DFT results

trigonal lithium vanadium rhenium oxide (LiV$_2$ReO$_9$) (P-3m1); r²SCAN, of the electrons alone, at long wavelengths; RI: 1.822; birefringence: 0.234
monoclinic yttrium copper sulfide (YCuS$_2$) (C2/m); r2SCAN; formation energy per atom: -1.52 eV per atom
Heusler YAu2In (Fm-3m); r2SCAN; mass per unit volume: 11.82 g/cm3; E$_{coh}$: 4.12 eV per atom; density of states at the Fermi level: 0.391 per eV per atom
orthorhombic GeS (Pnma); r²SCAN+rVV10 with independent particles and HSE06's gap, where absorption reaches 1 per μm (remark: 0.68 eV above the gap); photon energy at which the absorption coefficient reaches 1 μm⁻¹: 2.37 eV